Hf4MoN2 in I4/mmm / PBEsol / shear modulus μ 99 GPa / Young's modulus 256 GPa
BiIrSe2 in R-3m / r2SCAN+rVV10 / shear modulus μ 19 GPa / Young's modulus 52 GPa
Lu₂AsTe in P6₃/mmc / r2SCAN+rVV10 / shear modulus μ 53 GPa / Young's modulus 132 GPa
LiMgCr(PO₄)₂ in Cm / r2SCAN+U / shear modulus μ 79 GPa / Young's modulus 194 GPa
AcCrO₄ in P2₁/c / r2SCAN+U / shear modulus μ 42 GPa / Young's modulus 110 GPa
Sc₃B₃N in P3̄m1 / r²SCAN / shear modulus μ 125 GPa / Young's modulus 300 GPa
CdNiO₂ in R3̄m / r2SCAN+U / shear modulus μ 71 GPa / Young's modulus 188 GPa
FeNi₂B₃ in Cmcm / r²SCAN / shear modulus μ 144 GPa / Young's modulus 365 GPa
TlMnBr₃ in Cmcm / r2SCAN+U+rVV10 / shear modulus μ 14 GPa / Young's modulus 37 GPa
CaNb₂O₆ in C2/m / r2SCAN+U / shear modulus μ 52 GPa / Young's modulus 133 GPa
D019 WIr3 in P63/mmc / r²SCAN / shear modulus μ 209 GPa / Young's modulus 531 GPa
CoAl₅Te₃O₁₈ in Cmm2 / r²SCAN / shear modulus μ 145 GPa / Young's modulus 359 GPa